First-principles data

According to r²SCAN, Ba3CoON2 (P4/mmm, No. 123) has a rigidity modulus of 30.9 GPa, a tensile modulus of 80.1 GPa, a Poisson's ratio σ of 0.30, a density of 5.61 g cm⁻³, a bulk modulus of elasticity of 64.8 GPa and an elastic anisotropy index Aᵁ of 0.27.
At the r²SCAN level, Y2(SeO3)3 (P-1) shows a rigidity modulus of 25.3 GPa, a tensile modulus of 64.4 GPa, a Poisson's ratio σ of 0.27, a density of 4.33 g cm⁻³, a bulk modulus of elasticity of 43.9 GPa and an elastic anisotropy index Aᵁ of 2.4.
At the r²SCAN level, TiCr2Mn (F-43m, No. 216) shows a rigidity modulus of 67.1 GPa, a tensile modulus of 164 GPa, a Poisson's ratio σ of 0.22, a density of 6.46 g cm⁻³, a bulk modulus of elasticity of 97.0 GPa and an elastic anisotropy index Aᵁ of 0.38.
At the r²SCAN level, Y6BiO12 (R-3, No. 148) shows a rigidity modulus of 72.7 GPa, a tensile modulus of 188 GPa, a Poisson's ratio σ of 0.29, a density of 5.86 g cm⁻³, a bulk modulus of elasticity of 153 GPa and an elastic anisotropy index Aᵁ of 0.05.